r²SCAN run on Zr4AlSi in I422 finished: Drude plasma frequency = 3.32 eV, RMS Fermi velocity = 3.34 ×10⁵ m/s, ρ·λ = 15.6 ×10⁻¹⁶ Ω m², smallest principal plasma frequency = 3.24 eV, largest intraband plasma frequency = 3.48 eV, resistivity–mean free path product along the best axis = 14.9 ×10⁻¹⁶ Ω m²